Computed values

AuCu3O2 (P2) by r2SCAN → mean bond length between the Au site and its 2 nearest neighbours 2.055 angstrom